Calculated properties

| formula | symmetry | system | method | remark | result |
|---|---|---|---|---|---|
| Zr-site co-substituted SrZrO₃ perovskite (1 Mg + 1 W, 8-f.u. cell) | - | most favorable arrangement found, cell and ions relaxed, space group P-1, referred to pseudo-cubic axes a ≤ b ≤ c | r²SCAN+rVV10 | this method missed its lab check | soft-mode frequency (E ∥ a) 86 1/cm; soft-mode frequency along the b axis 89 1/cm; frequency of the c-polarised soft phonon 86 1/cm; soft-mode share of the a-axis lattice permittivity 0.21; fractional soft-mode contribution to ε_ion along b 0.19; fractional soft-mode contribution to ε_ion along c 0.11 |
| theta-Al₂O₃ | C2/m | Mg-H pair (Mg_Al–Hᵢ), C1 geometry, q = 0 | HSE06 at r²SCAN's lattice | - | H–O bond length at the defect 0.983 Å; H···A distance (A = nearest acceptor faced by the defect H, here O) 1.784 Å |